crystal  space group  case  method  remark  result  expt.
LiPt3  Pm-3m  -  GW (G₀W₀@PBEsol)  -  computed E$_{gap}$ 0.00 eV  -
trigonal BaSiV$_2$O$_8$  P$\bar{3}$m1, No. 164  -  PBEsol  without LO-TO splitting  top zone-centre optical mode 1017 1/cm  -
tetragonal CdAg$_5$Zn$_2$  I4/mmm, No. 139  -  LDA (VWN)  doubtful  DOS within ~0.2 eV of E$_F$ 0.301 states/eV per atom  -
monoclinic TeBr$_3$  Cm, No. 8  -  PBEsol+D3  -  directional harmonic mean hole mass ⟨1/m$_h$*⟩⁻¹ 2.082 m_e  -
triclinic Cd$_2$CoC$_{10}$N$_4$O$_8$H$_{14}$Cl$_4$  P$\bar{1}$, No. 2  -  HSE06  -  computed E$_{gap}$ 3.70 eV  -
RuCuAl4  C2/m  +1.5% uniaxial strain along [100]  PBEsol  -  DOS within ~0.2 eV of E$_F$ 0.229 states/eV per atom; E(ε) − E(0) 1.615 meV atom⁻¹; σ (uniaxial, tension positive) 2.376 GPa  -
monoclinic Mn$_4$CuAgGa$_2$  Pm, No. 6  lattice fixed to that of V$_4$CuAgGa$_2$  vdW-DF2  -  magnetic moment 0.77 μ_B/atom  -
trigonal LaLuO$_3$  P3m1, No. 156  -  HSE06@PBE  -  computed E$_g$ (direct) 6.300 eV  LaLuO3 (perovskite, Pnma): optical gap = 5.6 eV
orthorhombic Nb$_5$Pb  Cmmm, No. 65  -  HSE06  without LO-TO splitting  top zone-centre optical mode 236 1/cm  -
Ga3AlP2As2  Fmm2  +1% biaxial strain in the (100) plane  r2SCAN  -  E(ε) − E(0) 2.260 meV atom⁻¹; ⟨σ$_∥$⟩ (tension positive) 1.751 GPa  -
Fe3Pb  P63/mmc  -  r2SCAN  -  average volume per atom 15.3 Å³ per atom  -
tetragonal Na$_3$OsS$_4$  I4/mmm, No. 139  -  TASK  -  DOS within ~0.2 eV of E$_F$ 0.620 states/eV per atom  -